Computed values

## Pt₂Si (#139), at stoichiometry
PBEsol + transition-state theory with r2SCAN vibrations results
remark: the same calculation in r2SCAN missed its lab check on diffusion in compounds; a lower path may exist
Ea(Pt, ⊥ c, 300 °C) for net transport, non-tracer: 2.59 eV
log10 D of Pt (D in cm²/s, net transport, not tracer) at 100 °C, perpendicular to the c axis: -37.0
log10 D of Pt (D in cm²/s, net transport, not tracer) at 300 °C, perpendicular to the c axis: -24.8
log10 D of Pt (D in cm²/s, net transport, not tracer) at 400 °C, perpendicular to the c axis: -21.4

## gaseous AsHBr⁻, singlet, anion of: bromohydridoarsenic
ωB97X-D3(BJ) results
ZPE correction: 0.193 eV

## gas-phase reaction Zn(C2H5)(hfac) → ZnH(hfac) + C2H4, hfac: hexafluoroacetylacetonate
ωB97M-V//PBE0-D3(BJ) results
remark: this method missed its lab check
reaction enthalpy at 298 K: 99.3 kJ mol⁻¹

## InGaZnO₄ (#10), substitutional Sn on the In site complexed with a vacancy on the In sublattice, Ga and Zn ordered in rows, charge -1, spin 1/2, on the In site with 6 O at a mean 2.19 Å and the In site with 6 O at a mean 2.19 Å, about C1 symmetry, nucleus: In with 6 O at 2.09 to 2.26 Å, 2.23 Å from the atom with the most spin
PBEsol on HSE06 geometries results
remark: the isotropic part lacks core polarization
Fermi contact hyperfine parameter a of ¹¹⁵In: -85.7 MHz
anisotropic ¹¹⁵In hyperfine interaction constant b (A∥ = a + 2b): -1.72 MHz

## short-circuited TiC(001)/KNbO₃(001)/TiC(001) heterostructure with KNbO₃ in the tetragonal P4mm phase, 17 cation planes thick, ending in NbO2, rock-salt TiC strained to fit the film, abrupt single-domain model
r2SCAN+rVV10 results
remark: not checked against measurements; the electrode is strained by up to 8.1%
εzz at the film center (relative to bulk at the same in-plane lattice): -0.5 %

## Si-terminated NiSi₂(111) surface with one Si atom at 3.0 Å depth replaced by O, optimized geometry has O off its nominal site
RPBE on rescaled rev-vdW-DF2 geometries results
remark: the same calculation in rev-vdW-DF2 missed its lab check on pure metals
substitution energy ΔE_sub (O reservoir: H₂O gas minus H₂, Si reservoir: solid Si): 1.94 eV
segregation energy relative to the equivalent site 4.6 Å below the surface (negative if this site is favored): 0.00 eV

## amorphous Al2O3 with 7.2 OH per nm², reaction [C2H3O2]* + WCl5 → Cl* + [C2H3O2]WCl4* at a full inhibitor layer of acetic acid (bound by AcOH + OH* → C2H3O2* + H2O; 5.4 per nm²), less one molecule per cell,, 1.11 nm² cell, gas at 10 Pa
transition-state theory on rev-vdW-DF2//r2SCAN+rVV10 results
remark: not checked against measurements; from a constrained structure, not a true saddle; one patch of a glass that a learned potential made; the product can fall back, so it assumes a further step that takes 1 s; the reference layer relaxed to a lower form; the slab has a lower form; with estimated vibrations
log10 of the net rate per site in s⁻¹ at 250 °C, for this reaction in the absence of competing ones: -13.2
log10 of the net rate per site in s⁻¹ at 400 °C, for this reaction in the absence of competing ones: -13.5
log10 of the net rate per site in s⁻¹ at 550 °C, for this reaction in the absence of competing ones: -13.6

## the gas-phase dissociative ionization e⁻ + WHF3 → WF3⁺ + H + 2 e⁻
r2SCAN-D4//ωB97X-D3(BJ) results
remark: not checked against measurements; a ground state's spin is unsure
thermochemical reaction threshold ΔE(0 K): 11.13 eV

## amorphous Ga-Zn oxide (Ga:Zn = 1:2), O atom (bonded to 4 Zn; 2.68 Å from the defect) at an O vacancy holding two H (charge 0; as two H on metals; the missing O was bonded to 1 Ga and 3 Zn; nearest metals Zn at 1.6 Å, Ga at 1.9 Å, Zn at 1.9 Å, Zn at 3.0 Å and Zn at 3.2 Å)
LAK on r2SCAN geometries results
remark: such values missed their lab check; a learned potential made the glass
oxygen-17 quadrupolar coupling C_Q: 2.86 MHz

## 180° domain wall on the (010) plane of Pca2_1 ZrO₂, tetragonal mode keeps its sign, polar-layer registry maintained, lattice strain of +3% in a and 0% in b, normal to the polar direction
r2SCAN+rVV10 results
remark: not checked against measurements
calculated band-gap energy (of a single domain, on the supercell's k-mesh): 4.37 eV
calculated band-gap energy (with the walls, on the supercell's k-mesh): 4.25 eV
ΔE_VBM relative to a single domain: 0.16 eV
ΔE_CBM (vs. single domain): 0.04 eV

## isolated neutral Y–W atom pair, lowest-lying state found, rV(r)/(Z_1Z_2) in atomic units
scalar-relativistic r2SCAN results
remark: not checked against measurements
interatomic screening function at 0.8 Å separation: 0.0114
interatomic screening function at 0.9 Å separation: 0.00784
interatomic screening function at 1 Å separation: 0.00536

## amorphous indium gallium oxide with an atomic In:Ga ratio of 2:1, O atom (bonded to 1 In and 2 Ga at 1.84 to 2.10 Å), quenched, defect-free, sample ID 1
r2SCAN with semicore states results
remark: such values missed their lab check; a learned potential made the glass
oxygen-17 quadrupolar coupling C_Q: 4.34 MHz

## AlN (#186), Al-site Tl at an IDB* on the (101̄0) plane, in the q = 0 charge state
r²SCAN results
remark: not checked against measurements
segregation energy at the site closest to the fault plane (negative = bound): 0.099 eV
E_seg at the most stable site near the fault, negative for binding: -0.011 eV

## monoclinic Ga₂O₃, interstitial As
HSE results
remark: a lower state may be missing; this method missed its lab check
maximum stable charge state: 5 e
lower end of the stable charge-state range: -1 e

## the reaction Si2H6* → SiH3SiH2* + H* on Ni-terminated δ-Ni2Si(100) (axes b < a < c)
rev-vdW-DF2 results
remark: it probably has a faster way to split
Si-H bond length in the transition state (breaking bond): 2.08 Å
modulus of the imaginary harmonic frequency of the transition structure on a rigid slab: 397 1/cm
net Bader charge on the adsorbate in the activated complex: -0.01 e
ΔZPE‡ (forward): -0.04 eV

## H-covered Si(110) surface, apart from the reacting sites, reaction SiH3* + H* → SiH2* + H2(g) (elimination from an adsorbed fragment; the group's H leaves with the other site's H) at two bonded surface atoms (Ge-SiH3 and Ge-H), in-plane supercell area 1.25 nm²
r2SCAN+rVV10 results
remark: not checked against measurements; the path's product lies well above the lowest
reaction energy to the separated products: 2.00 eV
reaction energy to the adsorbed products, before desorption: 1.93 eV
desorption energy of the gaseous product: 0.07 eV

## a-SiOCN (11 at.% H, Si₄₀O₄₀N₁₈C₁₀H₁₄ supercell), one NO molecule
rev-vdW-DF2 on r2SCAN+rVV10 geometries results
remark: not checked against measurements; the glass is a bond-switching model; the search can miss sites where the gas takes an electron or reacts
binding energy at the deepest site in the host (free gas as zero, negative if bound, median across 5 cells): -0.35 eV

## TiSi₂ (#70), W solute, rich limits from the elemental reference phases or the onset of spontaneous vacancy formation, neglecting secondary compound phases
r²SCAN results
remark: not checked against measurements
activation energy for interstitial diffusion at equilibrium under Ti-rich conditions, referenced to the most stable site: 3.92 eV
activation energy for interstitial diffusion at equilibrium under Si-rich conditions, referenced to the most stable site: 5.51 eV

## m-HfO₂, substitutional Cr on the Hf site, charge -2, spin 2, about C1 symmetry, nucleus: O with 2 Hf at 1.99 to 2.07 Å and 1 Cr at 2.00 Å, 2.0 Å from the atom with the most spin
HSE results
smallest-magnitude principal value of the ¹⁷O hyperfine tensor: 2.55 MHz
¹⁷O principal hyperfine coupling constant (middle by magnitude): 2.76 MHz
¹⁷O principal hyperfine coupling constant (largest in magnitude): 3.51 MHz
A_iso^core(¹⁷O): -0.14 MHz

## decomposition of adsorbed Al(acac)(CH₃CH(CH₂)CH₃)2 to adsorbed Al(CH₃CH(CH₂)CH₃)2 and adsorbed acetylacetonate on the Al/Sc-terminated (111) surface of Al₃Sc, acac: acetylacetonate
RPBE//rev-vdW-DF2 results
remark: DFT didn't follow the whole path
apparent activation energy relative to the gas-phase reactant: 1.32 eV

## amorphous SiO2 of ordinary density, built by bond switching, one CO2 molecule
r2SCAN on r2SCAN+rVV10 geometries results
remark: not checked against measurements; the glass is a bond-switching model
overall permeation barrier along the optimal minimum-energy path (MEP) through the glass, referenced to the isolated gas species (5-cell median): 0.92 eV
median diffusion activation energy ED (5 cells, maximum along the most favourable pathway through the glass, measured from the most stable site): 1.13 eV

## beta-SiC, substitutional Rh on the Si site, global-minimum configuration found for each charge state
HSE results
remark: not checked against measurements
isotropic elastic dipole in charge state +1 with the Fermi level at the VBM (positive for lattice expansion): 5.9 eV

## monoclinic (P21/c) ZrO2 with Y on 12.5% of the cation sites and compensating vacancies on 3.12% of the O sites, with the dopants filling adjacent cation planes in turn, normal to the polar phase's a axis, variable-cell relaxation to zero stress, Zr₂₈Y₄O₆₂ supercell
r2SCAN+rVV10 results
effective coordination number (ECN) of Y: 6.3
mean bond length at Y sites: 2.254 Å
effective coordination number (ECN) of Zr: 6.5
mean bond length at Zr sites: 2.137 Å
effective coordination number (ECN) of O: 3.4
mean bond length at O sites: 2.148 Å

## the gas-phase reaction InMe2(iPr-amd) → InMe2 + iPr-amd, iPr-amd: N,N'-diisopropylacetamidinato
PBE0-D3(BJ) results
remark: not checked against measurements
BDE at 298 K: 349.2 kJ mol⁻¹
ΔS of reaction at T = 298 K and p = 1 bar: 201 J/(mol K)